First-principles data

formula & space group & lab value & functional & electronic permittivity by r2SCAN \\
\hline
BaPbAu4S4 & C2 & - & r²SCAN & 7.33 \\
AgI & Fm-3m & AgI (phase not stated): electronic permittivity = 4.91 (low temperature) & r²SCAN & 6.45 \\
BiNaRb$_{2}$Br$_{6}$ & Fm-3m & - & r²SCAN & 3.24 \\
V$_{2}$BiYO$_{8}$ & I-4m2 & - & r²SCAN & 4.66 \\